First-principles data

With r²SCAN+SOC, we obtain for the (100) surface of V5Au (Cmmm) (6.5 Å film) (remark: doubtful: it includes the strain energy of another functional's geometry) an E_surf of 2.61 J/m².

Calculations on SiBiTe3 (R-3) with rVV10 yield a wavenumber of the lowest-lying optical phonon at the Brillouin zone centre (negative if imaginary) of 27.94 cm-1.

With r²SCAN, we obtain for Gd2GeO5 (P2_1/c) a maximum local spin moment of 6.926 Bohr magnetons.

Calculations on magnesium niobium oxide (Mg5NbO6) (C2/m) with OFR2 yield a density of states within about 0.4 eV of the Fermi energy of 0.571 states/eV per atom.